Simulation summary

With PBE, we obtain for ZrMo3N4 (Cmmm) a formation energy of -0.47 eV per atom.
Calculations on perovskite CdCsF3 (+3.6% axial strain in the [001] direction) with r2SCAN yield a calculated smallest direct gap of 5.059 eV.
Calculations on trigonal ZnCdMg4O6 (P-3m1, no. 164) with LDA yield an electron effective mass of 0.35 electron masses.
Calculations on NbSi2 (I4/mmm) (on the lattice of WSi2) with PBEsol yield a density of states within about 0.2 eV of the Fermi level of 0.321 states/eV per atom and a mean Fermi velocity of 6.751 10⁵ m/s.